alpha-manganese molybdate
functional: derived from Berry phases for the Born charges (r²SCAN+U)
largest principal Born charge of Mo: 4.53 e